Simulation summary

When the (111) face of vacancy-ordered double perovskite Cs2PbCl6 (12.5 Å film) is calculated with DFT (PBE), the surface energy σ is 0.1 J/m2. When the (11-20) face of K4ZnP2 [R-3m] (8.4 Å film) is calculated with DFT (PBE) (remark: doubtful: it includes the strain energy of another functional's geometry), the surface energy σ is 0.4 J/m2.